Computed values

formula; symmetry; system; functional; remark; result
orthorhombic IrIn3; Cmcm; (001) face; RPBE; -; "ΔE_H (RPBE) -0.16 eV; ΔE_S (RPBE) -0.60 eV; hydrogen adsorption energy minus sulfur adsorption energy calculated with the RPBE functional 0.44 eV"
Mg15Si; P-6m2; -; DFT (r2SCAN); -; E_form 0.03 eV/atom
La2Mo2O9; P1; -; DFT (r2SCAN); -; B0 85 GPa
orthorhombic InGa2Sb3; Cmc21; -; the study of doping limits (r2SCAN, against HSE06's band edges); -; "Fermi-level limit for hole doping, measured upward from the top of the valence band -0.92 eV; n-type dopability limit below the conduction-band minimum (CBM) -0.42 eV"
hexagonal Ni2Si3; P63/mmc; -; DFT (r2SCAN); -; mean atomic volume 12.8 A^3/atom
monoclinic Sc11Ni8Bi11; C2; -; r2SCAN+rVV10; -; "volumetric mass density 8.47 g/cm^3; ΔE vs. competing phases 29 meV/atom; cohesive energy 4.50 eV/atom; DOS at EF 0.13 per eV per atom"
cubic BaPd4Ge12; Im-3; -; DFT (PBEsol); -; B0 99 GPa
monoclinic Rb5Gd2Sc3O10; C2/m; (10-1) face; r2SCAN+rVV10; -; surface energy 0.65 J/m²
trigonal RbTl2I3; P-3m1; substitutional Te impurity at the I site (TeI); r2SCAN, against HSE06's band edges; -; "donor CTL below the CB minimum 2.12 eV; EA − EV 1.08 eV; deepest defect transition level, from the nearer of the VBM and CBM 1.08 eV"
tetragonal ThSbSe; P4/nmm; (001) face; DFT (r2SCAN); -; Ead (intact H2, r2SCAN) -0.08 eV
orthorhombic Ta3Re; Immm; interstitial H atom (H_i); DFT (PBEsol); -; "H–host binding energy for a single guest atom 0.12 eV; excess volume of the cell with one added H atom over the pristine cell 2.9 Å^3; ΔM_tot of the cell on adding one H atom 0.00 μ_B"
hexagonal WP; P-6m2; (10-11) face; DFT (r2SCAN); on the W side of (10−11), next to W; "kinetic barrier to dissociation of surface-bound H2O with the r2SCAN meta-GGA 0.70 eV; r2SCAN TS energy for H2O dissociation relative to the gas-phase molecule and clean surface -0.13 eV; r2SCAN energy of H2O fragments coadsorbed on neighboring sites -2.24 eV"
orthorhombic RhPdZnBi; Cmcm; -; DFT (PBEsol); -; "shear modulus G 45 GPa; E 122 GPa"
Ta2PtS6; P-3m1; -; DFT (r2SCAN); -; "volumetric mass density 6.66 g/cm^3; ΔE vs. competing phases 66 meV/atom; cohesive energy 5.26 eV/atom; DOS at EF 0.40 per eV per atom"
AgInSiS4; I-4; (211) surface; DFT (r2SCAN); may be polar; surface energy 0.45 J/m²
monoclinic In2Ga3AlAs6; Pc; -; r2SCAN+rVV10; -; "shear modulus G 40 GPa; E 100 GPa"
monoclinic SnV4O12; C2; -; DFT (r2SCAN); -; E_form -2.34 eV/atom
triclinic (AsH3)(H2S)3(As4S4)4; P1; -; DD-RSH-CAM with spin-orbit coupling; -; calculated bandgap energy 3.09 eV
monoclinic LiCaAlN2; P21/c; -; DFT (r2SCAN); -; calculated bandgap energy 2.64 eV
La2AcBC2N; Cmcm; (201) surface; DFT (r2SCAN); -; E_vac − EF 1.92 eV
orthorhombic Rb2CdZnH2Te2; Pna21; -; r2SCAN+rVV10; -; E_form -0.62 eV/atom
orthorhombic ScAu2Ga; Cmcm; -; DFT (r2SCAN); -; E_form -0.66 eV/atom
trigonal Sc2Ge3Br6Cl6; P-31m; -; hybrid DFT (HSE06); -; "calculated min. direct gap 2.98 eV; calculated fundamental gap including spin–orbit effects 2.91 eV"
hexagonal Ta3NbS6; P6322; -; r2SCAN+rVV10; -; B0 113 GPa